| formula | case | theory | remark | ⁶⁷Zn quadrupolar coupling constant C_Q [MHz] |
|---|---|---|---|---|
| low-density a-InGaZnO4 model with ρ = 5.24 g·cm⁻³ | Zn atom (bonded to 4 O; 3.21 Å from the defect) at interstitial H (charge -1; as H on metal; nearest metals Ga at 1.6 Å, Zn at 1.8 Å, Ga at 3.0 Å, Zn at 3.2 Å and Ga at 3.3 Å) | LAK on r2SCAN geometries | such values missed their lab check; a learned potential made the glass; usually not the lowest form at this charge | -10.7 |